Computed values

We ran DFT (r2SCAN) on barium diazenide (space group I4/mmm) and found that its reflectance (450 nm) is 33 %, its reflectance (550 nm) is 60 %, its reflectance (633 nm) is 53 % and its reflectance (650 nm) is 54 %.
We ran r2SCAN+rVV10 on Sn4As3 (space group R-3m) and found that its reflectance (450 nm) is 77 %, its reflectance (550 nm) is 77 %, its reflectance (633 nm) is 73 % and its reflectance (650 nm) is 74 %.
We ran DFT (r2SCAN) on Y3Au4Ga7 (space group C2/m) and found that its reflectance (450 nm) is 55 %, its reflectance (550 nm) is 62 %, its reflectance (633 nm) is 66 % and its reflectance (650 nm) is 67 %.
When Zr5Ge2As (space group I4/mcm) is calculated with DFT (r2SCAN), the reflectance (450 nm) is 45 %, the reflectance (550 nm) is 46 %, the reflectance (633 nm) is 46 % and the reflectance (650 nm) is 47 %.
We ran DFT (r2SCAN) on Ti2Ni3PdAl2 (space group P-4m2) and found that its reflectance (450 nm) is 49 %, its reflectance (550 nm) is 47 %, its reflectance (633 nm) is 44 % and its reflectance (650 nm) is 44 %.
We ran r2SCAN+rVV10 on Sr2Pd2Bi3 (space group Cmcm) and found that its reflectance (450 nm) is 42 %, its reflectance (550 nm) is 50 %, its reflectance (633 nm) is 52 % and its reflectance (650 nm) is 52 %.
When BaSrGa (space group I4mm) is calculated with r2SCAN+rVV10, the reflectance (450 nm) is 49 %, the reflectance (550 nm) is 56 %, the reflectance (633 nm) is 57 % and the reflectance (650 nm) is 57 %.
When SrNi2P2 (space group I4/mmm) is calculated with DFT (r2SCAN), the reflectance (450 nm) is 30 %, the reflectance (550 nm) is 39 %, the reflectance (633 nm) is 52 % and the reflectance (650 nm) is 55 %.
We ran DFT (r2SCAN) on D03 Fe3Co (space group Fm-3m) and found that its reflectance (450 nm) is 54 %, its reflectance (550 nm) is 56 %, its reflectance (633 nm) is 57 % and its reflectance (650 nm) is 57 %.
We ran DFT (r2SCAN) on TiMoP (space group P-62m) and found that its reflectance (450 nm) is 56 %, its reflectance (550 nm) is 59 %, its reflectance (633 nm) is 60 % and its reflectance (650 nm) is 59 %.
We ran DFT (r2SCAN) on FeRh8 (space group I4/mmm) and found that its reflectance (450 nm) is 77 %, its reflectance (550 nm) is 80 %, its reflectance (633 nm) is 81 % and its reflectance (650 nm) is 81 %.
When SrIrSiN (space group P4/nmm) is calculated with DFT (r2SCAN), the reflectance (450 nm) is 33 %, the reflectance (550 nm) is 34 %, the reflectance (633 nm) is 39 % and the reflectance (650 nm) is 40 %.
When Y2ZnAl3 (space group Fmmm) is calculated with DFT (r2SCAN), the reflectance (450 nm) is 49 %, the reflectance (550 nm) is 45 %, the reflectance (633 nm) is 46 % and the reflectance (650 nm) is 47 %.
We ran DFT (r2SCAN) on HfFeC (space group P-62m) and found that its reflectance (450 nm) is 44 %, its reflectance (550 nm) is 44 %, its reflectance (633 nm) is 45 % and its reflectance (650 nm) is 45 %.
We ran DFT (r2SCAN) on CrRuRhSi (space group F-43m) and found that its reflectance (450 nm) is 52 %, its reflectance (550 nm) is 54 %, its reflectance (633 nm) is 55 % and its reflectance (650 nm) is 55 %.
We ran DFT (r2SCAN) on EuZrS3 (space group Pnma) and found that its reflectance (450 nm) is 32 %, its reflectance (550 nm) is 25 %, its reflectance (633 nm) is 23 % and its reflectance (650 nm) is 23 %.